Computed values

When Cd3TeO6 (P21/c) is calculated with r2SCAN+rVV10, the shear modulus of elasticity is 54 GPa and the Young modulus is 145 GPa. When Hg1 O6 V2 (Pbcn) is calculated with r2SCAN, the shear modulus of elasticity is 36 GPa and the Young modulus is 98 GPa. We ran r2SCAN on La3 Mg1 N1 (Pm$\bar{3}$m) and found that its shear modulus of elasticity is 36 GPa and its Young modulus is 89 GPa. When S1 Sc2 Sn1 (R$\bar{3}$m) is calculated with r2SCAN+rVV10, the shear modulus of elasticity is 33 GPa and the Young modulus is 88 GPa.